Computed values

| crystal | space group | method | remark | net moment [μB per atom] |
|---|---|---|---|---|
| MgInSbTe | No. 156 | r2SCAN+rVV10 | - | 0.0 |
| MgPd6BBi | No. 131 | r2SCAN meta-GGA | - | 0.0 |
| silicon disulfide | No. 14 | vdW-DF-cx | - | 0.0 |
| vacancy-ordered double perovskite Rb2TeCl6 | Fm-3m | vdW-DF-cx | - | 0.0 |
| Hg3(SeO4)(TeO3)2 | P21 | r2SCAN+rVV10 | - | 0.0 |
| BaHgPb | No. 194 | r2SCAN meta-GGA | - | 0.0 |
| GeAsTe | No. 166 | vdW-DF3-opt2 | - | 0.0 |
| LuNi2Ge2 | No. 139 | r2SCAN meta-GGA | - | 0.0 |
| CuCdSb | No. 216 | r2SCAN meta-GGA | - | 0.0 |
| LiYAu2 | No. 225 | r2SCAN meta-GGA | - | 0.0 |
| Y2MgCd2 | No. 139 | DFT (PBE) | - | 0.0 |
| BaTe2O5 | No. 19 | r2SCAN meta-GGA | - | 0.0 |
| Sc3N2S | No. 164 | r2SCAN meta-GGA | - | 0.0 |
| Nb3Os | No. 123 | r2SCAN meta-GGA | - | 0.0 |
| WMoB2 | No. 38 | DFT (PBE) | - | 0.0 |
| CaBr2Cl4 | No. 10 | r2SCAN meta-GGA | - | 0.0 |
| Ag5GaO2 | P-3m1 | r2SCAN meta-GGA | - | 0.0 |
| tetragonal scheelite thallium(I) perrhenate | - | HSE06+D3 | - | 0.0 |
| (HF)3(NF3) | No. 1 | r2SCAN+rVV10 | - | 0.0 |
| ThOsP | No. 129 | r2SCAN meta-GGA | - | 0.3 |
| La3Pd2Al7 | R-3m | DFT (PBEsol) | - | 0.0 |
| Ca2RuH6 | No. 225 | r2SCAN meta-GGA | - | 0.0 |
| Mg2Ru2Ge | I4/mmm | r2SCAN meta-GGA | the magnetic order is undecided | 0.1 |
| CsScI4 | I-4 | r2SCAN+rVV10 | - | 0.0 |
| FeRu3 | P63/mmc | r2SCAN meta-GGA | the magnetic order is undecided | 0.2 |
| YSb2O6 | No. 162 | DFT (PBEsol) | - | 0.0 |
| MgMn2F6 | No. 148 | r2SCAN+U | the magnetic order is undecided | 1.1 |
| Ga4SeS3 | R3m | r2SCAN+rVV10 | - | 0.0 |
| Pd2GeAs | No. 187 | r2SCAN meta-GGA | - | 0.0 |
| auricupride (Cu3Au) | - | r2SCAN meta-GGA | - | 0.0 |
| CsFeO2 | No. 122 | r2SCAN meta-GGA | - | 0.0 |
| Lu2CBr2 | No. 166 | r2SCAN+D4 | - | 0.0 |